Calculated properties

The Si_Al defect (next to 6 Al and 4 Ni) in CaNi5Al7 (C2) (1 out of 14) was studied in r²SCAN+rVV10, where its near-Fermi-level density of states (DOS, window half-width ≈ 0.4 eV) equals 0.428 states/eV per atom.

Within vdW-DF2, V4CrMo4 (C2/m) is found to have a near-Fermi-level density of states (DOS, window half-width ≈ 0.4 eV) of 0.846 states/eV per atom and a V4Mo5–V4Cr5 mixing energy (C2/m endmembers as reference) of 21.27 meV atom⁻¹.